PBE gives a (0 1 0)-oriented Lu2 N3 Y1 surface [Immm, orthorhombic] (thickness t = 7.2 Å) (remark: doubtful) a calculated smallest direct gap of 0.212 eV.